Computed values

Formula  Space group  Case  Functional  Remark  Surface energy [J/m²]
Al2SiTe(110) slab  I-42d  6.3 Å film  optB88-vdW  doubtful: it includes the strain energy of another functional's geometry  0.84